Computed values

amorphous InGaZnO4, O atom (bonded to 2 In and 1 Ga; 2.18 Å from the defect) at interstitial H (charge -1; as a hydroxyl; nearest metals In at 2.5 Å, Ga at 2.6 Å, Ga at 2.7 Å, In at 2.8 Å and Ga at 2.9 Å) by r²SCAN (remark: such values missed their lab check; a learned potential made the glass; metals trap two of the electrons, and in HSE06 such forms are almost never as stable as charge +1) -> NQCC C_Q for ¹⁷O 5.37 MHz, electric field gradient asymmetry parameter 0.54